ωB97M-V/SMD//B3LYP-D4 gives the first intermediate in the aqueous cleavage of the Si-O bond of SiF2-O in the ring SiF2O(SiH2O)2 (a cluster model of strained SiO2) by water (helped by H3PO4) (3 further explicit waters, etchant at 1 mol/L, associative path; at this point: adduct) a Wiberg bond index of the Si–O bond to the leaving group of 0.55, an IAO net charge q(Si) of the central atom of 1.98 e and an IAO-derived partial atomic charge on the O being displaced of -1.01 e.

ωB97M-V/SMD//B3LYP-D4 gives the fourth transition state in the aqueous cleavage of the Si-O bond of SiF3-OSi(NH2)3 (a cluster model of silicon oxynitride) by OH⁻ (3 further explicit waters, etchant at 1 mol/L, associative path; at this point: H transfer) a Wiberg bond index of the Si–O bond to the leaving group of 0.53, an IAO net charge q(Si) of the central atom of 1.92 e and an IAO-derived partial atomic charge on the O being displaced of -1.02 e.

ωB97M-V/SMD//B3LYP-D4 predicts that the second transition state in the aqueous cleavage of the Si-O bond of Si(OH)2-O in the ring Si(OH)2O(SiH2O)3 (a cluster model of SiO2) by OH⁻ (3 further explicit waters, etchant at 1 mol/L, associative path; at this point: Si-O breaks) has a Wiberg bond index of the Si–O bond to the leaving group of 0.22, an IAO net charge q(Si) of the central atom of 1.89 e and an IAO-derived partial atomic charge on the O being displaced of -1.03 e.

ωB97M-V/SMD//B3LYP-D4 gives the first transition state in the aqueous cleavage of the Si-O bond of Si(OH)3-OH by OH⁻ (3 further explicit waters, etchant at 1 mol/L, associative path; at this point: Si-O forms) a Wiberg bond index of the Si–O bond to the leaving group of 0.66, an IAO net charge q(Si) of the central atom of 1.89 e, an IAO-derived partial atomic charge on the O being displaced of -0.94 e and a Wiberg bond index (WBI) for the incipient Si–O bond of 0.23.

ωB97M-V/SMD//B3LYP-D4 gives the intermediate in the aqueous cleavage of the Si-O bond of SiH(OSiH3)2-OSiH3 (a cluster model of hydrogen silsesquioxane) by OH⁻ (3 further explicit waters, etchant at 1 mol/L, associative path; at this point: adduct) a Wiberg bond index of the Si–O bond to the leaving group of 0.51, an IAO net charge q(Si) of the central atom of 1.62 e and an IAO-derived partial atomic charge on the O being displaced of -1.01 e.

ωB97M-V/SMD//B3LYP-D4 gives the second intermediate in the aqueous cleavage of the Si-O bond of Si(OSiH3)3-OSiH3 (a cluster model of SiO2) by H3PO4 (3 further explicit waters, etchant at 1 mol/L, associative path; at this point: adduct) a Wiberg bond index of the Si–O bond to the leaving group of 0.37, an IAO net charge q(Si) of the central atom of 1.87 e and an IAO-derived partial atomic charge on the O being displaced of -0.85 e.

ωB97M-V/SMD//B3LYP-D4 gives the third transition state in the aqueous cleavage of the Si-O bond of SiF2-O in the ring SiF2O(SiH2O) (a cluster model of strained SiO2) by HF (3 further explicit waters, etchant at 1 mol/L, associative path; at this point: Si-O breaks) a Wiberg bond index of the Si–O bond to the leaving group of 0.24, an IAO net charge q(Si) of the central atom of 1.99 e and an IAO-derived partial atomic charge on the O being displaced of -0.89 e.

ωB97M-V/SMD//B3LYP-D4 predicts that the intermediate species in Si–O bond rupture through attack of H$_2$PO$_4$⁻ on Si(OH)F$_2$-OSiH$_3$ (a molecular model of SiO$_2$) in aqueous medium (3 further explicit waters, etchant at 1 mol/L, associative path; at this point: adduct) has a Wiberg bond index of the Si–O bond to the leaving group of 0.69, an IAO net charge q(Si) of the central atom of 1.96 e and an IAO-derived partial atomic charge on the O being displaced of -1.03 e.

ωB97M-V/SMD//B3LYP-D4 predicts that the third transition state in the aqueous cleavage of the Si-O bond of Si(OH)3-OSiH3 (a cluster model of SiO2) by water (helped by HF) (3 further explicit waters, etchant at 1 mol/L, associative path; at this point: H transfer) has a Wiberg bond index of the Si–O bond to the leaving group of 0.43, an IAO net charge q(Si) of the central atom of 1.87 e and an IAO-derived partial atomic charge on the O being displaced of -0.92 e.

ωB97M-V/SMD//B3LYP-D4 gives transition state 2 of the SiF$_3$-OSi(OH)F$_2$ + HF$_2$⁻ reaction in aqueous solution (Si–O scission, cluster model of SiO$_2$) (3 further explicit waters, etchant at 1 mol/L, associative path; at this point: Si-F forms and H transfer) a Wiberg bond index of the Si–O bond to the leaving group of 0.61, an IAO net charge q(Si) of the central atom of 2.04 e, an IAO-derived partial atomic charge on the O being displaced of -1.03 e and a Wiberg bond index (WBI) for the incipient Si–F bond of 0.08.

ωB97M-V/SMD//B3LYP-D4 gives the first intermediate in the aqueous cleavage of the Si-O bond of Si(OH)2F-OSiH3 (a cluster model of SiO2) by HF with HCl (3 further explicit waters, etchant at 1 mol/L, its parts already together, associative path; at this point: adduct) a Wiberg bond index of the Si–O bond to the leaving group of 0.70, an IAO net charge q(Si) of the central atom of 1.97 e and an IAO-derived partial atomic charge on the O being displaced of -1.02 e.

ωB97M-V/SMD//B3LYP-D4 predicts that the second transition state in the aqueous cleavage of the Si-O bond of Si(OSiH3)2F-OSiH3 (a cluster model of SiO2) by water (3 further explicit waters, in pure water, associative path; at this point: 2 H transfers) has a Wiberg bond index of the Si–O bond to the leaving group of 0.68, an IAO net charge q(Si) of the central atom of 1.89 e and an IAO-derived partial atomic charge on the O being displaced of -1.02 e.

ωB97M-V/SMD//B3LYP-D4 predicts that TS1 for Si-O cleavage of SiF$_3$-OSi(OH)$_2$F (SiO$_2$ cluster model) by HF + H$_3$O⁺ in aqueous solution (3 further explicit waters, etchant at 1 mol/L, its parts already together, associative path; at this point: Si-F forms and H transfer) has a Wiberg bond index of the Si–O bond to the leaving group of 0.74, an IAO net charge q(Si) of the central atom of 2.10 e, an IAO-derived partial atomic charge on the O being displaced of -1.02 e and a Wiberg bond index (WBI) for the incipient Si–F bond of 0.20.

ωB97M-V/SMD//B3LYP-D4 predicts that the second intermediate in the aqueous cleavage of the Si-O bond of Si(OSiH3)F2-OSiH3 (a cluster model of SiO2) by water (helped by NH4⁺) (3 further explicit waters, etchant at 1 mol/L, associative path; at this point: adduct) has a Wiberg bond index of the Si–O bond to the leaving group of 0.70, an IAO net charge q(Si) of the central atom of 1.95 e and an IAO-derived partial atomic charge on the O being displaced of -1.02 e.

ωB97M-V/SMD//B3LYP-D4 predicts that transition state 2 of the Si(OH)$_3$-OSi(OH)$_3$ + OH⁻ reaction in aqueous solution (Si–O scission, cluster model of SiO$_2$) (4 further explicit waters, etchant at 1 mol/L, associative path; at this point: Si-O breaks) has a Wiberg bond index of the Si–O bond to the leaving group of 0.27, an IAO net charge q(Si) of the central atom of 1.88 e and an IAO-derived partial atomic charge on the O being displaced of -1.05 e.

ωB97M-V/SMD//B3LYP-D4 gives the second transition state in the aqueous cleavage of the Si-O bond of Si(OH)3-OH by H3PO4 (3 further explicit waters, etchant at 1 mol/L, associative path; at this point: H transfer) a Wiberg bond index of the Si–O bond to the leaving group of 0.48, an IAO net charge q(Si) of the central atom of 1.89 e and an IAO-derived partial atomic charge on the O being displaced of -0.77 e.

ωB97M-V/SMD//B3LYP-D4 predicts that the second transition state in the aqueous cleavage of the Si-O bond of Si(OH)2-O in the ring Si(OH)2O(SiH2O)2 (a cluster model of strained SiO2) by water (3 further explicit waters, in pure water, associative path; at this point: 2 H transfers) has a Wiberg bond index of the Si–O bond to the leaving group of 0.65, an IAO net charge q(Si) of the central atom of 1.86 e and an IAO-derived partial atomic charge on the O being displaced of -1.02 e.

ωB97M-V/SMD//B3LYP-D4 gives the second intermediate in the aqueous cleavage of the Si-O bond of Si(OSiH3)F2-OSiH3 (a cluster model of SiO2) by water (helped by F⁻) (3 further explicit waters, etchant at 1 mol/L, associative path; at this point: adduct) a Wiberg bond index of the Si–O bond to the leaving group of 0.65, an IAO net charge q(Si) of the central atom of 1.94 e and an IAO-derived partial atomic charge on the O being displaced of -1.01 e.

ωB97M-V/SMD//B3LYP-D4 predicts that the first transition state in the aqueous cleavage of the Si-O bond of Si(OH)3-OSiH3 (a cluster model of SiO2) by water (6 further explicit waters, in pure water, associative path; at this point: Si-O forms and H transfer) has a Wiberg bond index of the Si–O bond to the leaving group of 0.54, an IAO net charge q(Si) of the central atom of 1.86 e, an IAO-derived partial atomic charge on the O being displaced of -1.01 e and a Wiberg bond index (WBI) for the incipient Si–O bond of 0.47.

ωB97M-V/SMD//B3LYP-D4 predicts that the first intermediate of Si–O bond scission in Si(OH)$_2$F-OSi(OH)$_3$ (SiO$_2$ cluster model) by HF in water (3 further explicit waters, etchant at 1 mol/L, associative path; at this point: adduct) has a Wiberg bond index of the Si–O bond to the leaving group of 0.65, an IAO net charge q(Si) of the central atom of 1.95 e and an IAO-derived partial atomic charge on the O being displaced of -1.02 e.

ωB97M-V/SMD//B3LYP-D4 predicts that the first transition state in the aqueous cleavage of the Si-O bond of SiF3-OB(OH)3⁻ (a cluster model of borosilicate glass) by HF (3 further explicit waters, etchant at 1 mol/L, associative path; at this point: Si-F forms) has a Wiberg bond index of the Si–O bond to the leaving group of 0.83, an IAO net charge q(Si) of the central atom of 2.08 e, an IAO-derived partial atomic charge on the O being displaced of -0.92 e and a Wiberg bond index (WBI) for the incipient Si–F bond of 0.14.

ωB97M-V/SMD//B3LYP-D4 predicts that the first transition state in the aqueous cleavage of the Si-O bond of Si(CH3)3-OSiH3 (a cluster model of a low-k organosilicate) by water (helped by ethylenediamine) (3 further explicit waters, etchant at 1 mol/L, associative path; at this point: Si-O forms and H transfer) has a Wiberg bond index of the Si–O bond to the leaving group of 0.55, an IAO net charge q(Si) of the central atom of 1.51 e, an IAO-derived partial atomic charge on the O being displaced of -1.01 e and a Wiberg bond index (WBI) for the incipient Si–O bond of 0.19.

ωB97M-V/SMD//B3LYP-D4 gives the first transition state in the aqueous cleavage of the Si-O bond of Si(OSiH3)(OH)F-OSiH3 (a cluster model of SiO2) by HF (3 further explicit waters, etchant at 1 mol/L, associative path; at this point: Si-F forms and 2 H transfers) a Wiberg bond index of the Si–O bond to the leaving group of 0.72, an IAO net charge q(Si) of the central atom of 1.96 e, an IAO-derived partial atomic charge on the O being displaced of -1.02 e and a Wiberg bond index (WBI) for the incipient Si–F bond of 0.19.

ωB97M-V/SMD//B3LYP-D4 predicts that the third transition state in the aqueous cleavage of the Si-O bond of Si(NH2)(OH)2-OSiH3 (a cluster model of silicon oxynitride) by water (helped by H3PO4) (3 further explicit waters, etchant at 1 mol/L, associative path; at this point: H transfer) has a Wiberg bond index of the Si–O bond to the leaving group of 0.44, an IAO net charge q(Si) of the central atom of 1.85 e and an IAO-derived partial atomic charge on the O being displaced of -0.89 e.